DFT results

With DFT (PBEsol), we obtain for Sc4PAsBi2 in P2/m, monoclinic (+1.8% shear strain between [010] and [001]) a density of states within about 0.2 eV of the Fermi level of 0.386 states/eV per atom, an energy relative to the unstrained cell of 0.952 meV/atom and a shear stress of 0.770 GPa.
Calculations on TaVSi4 in Cm, monoclinic with DFT (PBEsol) yield a density of states within about 0.2 eV of the Fermi level of 0.545 states/eV per atom, a Drude plasma energy (mean over directions) of 4.067 eV and a resistivity times mean free path, ρλ (mean over directions) of 13.44 10⁻¹⁶ Ω m².